Computed values

According to LDA, tetragonal ordered W₀.₅Mo₀.₅O₃ (space group P4/mmm) (at 6 GPa) has a calculated bandgap of 0.00 eV. At the PBE level, tetragonal ordered Hf₀.₂₅Zr₀.₂₅Ti₀.₅O₂ (space group P-4m2) shows a calculated bandgap of 2.37 eV. In the lab, GaAs0.5Sb0.5 (alloy, F-43m) shows a band gap of 0.81 eV. At the HSE06 level, trigonal ordered GaAs₀.₅Sb₀.₅ (space group P3m1) shows a calculated bandgap of 0.00 eV. At the MS2 level, SrC2N2Se2 (space group C2/c) (-3.6% uniaxial strain along [001]) shows a calculated bandgap of 3.51 eV. According to optB88-vdW, orthorhombic Sr₂PdAu₃Ge₄ (strontium palladium gold germanide) (space group Ibam) (Ibam order with 25% unlike pairs) has a calculated bandgap of 0.00 eV. According to r2SCAN+SOC, cubic perovskite CsHgF₃ has a calculated bandgap of 1.12 eV. Measurements on NbN (δ, cubic, Fm-3m) find a band gap of 0 eV (a metal, no gap). At the LDA level, δ′-NbN (started as NiAs type) shows a calculated bandgap of 0.00 eV. According to LDA, cubic FeNiO₂ (iron nickel oxide) (space group Fd-3m) (remark: not the ground state) has a calculated bandgap of 0.00 eV. According to PBEsol, AlB2-type LuB₂ (space group P6/mmm) (-1.5% biaxial strain in the (0001) plane, other dimensions held) has a calculated bandgap of 0.00 eV. As measured, unstrained CuScO2 (phase not stated) has an optical gap of 3.3 eV. According to GW (G0W0@PBE), hexagonal delafossite CuScO₂ (-3% biaxial strain in the (0001) plane, other dimensions held) has a calculated bandgap of 3.43 eV. According to HSE06, an isolated sheet of CuS (copper sulfide) has a calculated bandgap of 0.00 eV. According to PBEsol, hexagonal MoSeTe (space group P-6m2) has a calculated bandgap of 0.48 eV. At the PBE level, rhombohedral ordered In₀.₅Ga₀.₅P₀.₅Sb₀.₅ (space group R3m) (on the lattice of InGaAsSb) shows a calculated bandgap of 0.00 eV. When SnO2 (P42/mnm) is measured, the band gap is 3.5 eV (n-type electrode). According to PBE, rutile SnO2 (space group P42/mnm) (+2% uniaxial strain along [001]) has a calculated bandgap of 0.82 eV. At the PBE level, trigonal HfNbCrN₃ (hafnium niobium chromium nitride) (space group P3m1) (-1% uniaxial strain along [0001]) shows a calculated bandgap of 0.00 eV. At the LDA level, Pb2ZrTiO6 (space group Pmm2) (+1.12% shear strain between [100] and [001]) shows a calculated bandgap of 2.31 eV. At the SCAN level, η-AuSn₄ (space group Ccce) (+1.5% biaxial strain in the (010) plane) shows a calculated bandgap of 0.00 eV. According to PBEsol, monoclinic TaBiSb₂O₁₀ (space group Pm) has a calculated bandgap of 0.00 eV. At the PBE level, a sheet of SnGeSeTe (+1.6% uniaxial strain in its plane, at right angles to a shortest lattice vector) shows a calculated bandgap of 0.62 eV. According to PBEsol+D3, tetragonal ordered Ga₀.₇₅Al₀.₂₅Sb (space group P-4m2) has a calculated bandgap of 0.38 eV. According to r²SCAN, tetragonal Zr-Pt-Ni compound Zr₂PtNi (space group P4/mmm) has a calculated bandgap of 0.00 eV. According to HSE06, trigonal In₅GaN₆ (indium gallium nitride) (space group P3m1) (+1% uniaxial strain along [0001]) has a calculated bandgap of 0.68 eV. When BaMoO4 (I41/a) is measured, the optical gap is 4.47 eV (scheelite, powder, ball-milled 30 min at 850 rpm, crystallite size 27 nm, UV-Vis absorption). According to HSE06@PBE, scheelite-type BaMoO₄ has a calculated bandgap of 5.85 eV. At the PBEsol level, Sn3Si (space group P-4m2) (+1.6% uniaxial strain along [110], other dimensions held) shows a calculated bandgap of 0.00 eV.